Computed values

formula & system & theory & remark & log10(R_Co(0001)/R_SiO$_2$) for uptake at 150 °C \\
\hline
clean Co(0001) surface versus an a-SiO$_2$ surface with 4.1 OH groups per nm² & initial uptake of tricarbonyl(trimethylenemethane)ruthenium after the inhibitor aniline (100 Pa; a layer with a one-molecule gap in each cell wherever it stays), precursor at 10 Pa & transition-state theory on rev-vdW-DF2//r²SCAN+rVV10 (no better than guessing on published processes) & this method missed its lab check on sticking probabilities; first steps on ideal surfaces, not a film's selectivity; one patch of a glass that a learned potential made; the reference surface relaxed to a lower form; the slab has a lower form; this approach missed its lab check on selectivity; uptake on Co(0001) is rough & 8.7 \\